[r²SCAN+U] BaNi(CO3)2 (R-3): largest spin moment within a sphere = 1.74 μB
[r²SCAN] Y3AlSi3 (Cmcm): shear modulus = 66.4 GPa, Young's modulus = 161 GPa, Poisson ratio = 0.21, density = 4.32 g/cm³, hydrostatic bulk modulus = 92.6 GPa, universal anisotropy index = 0.11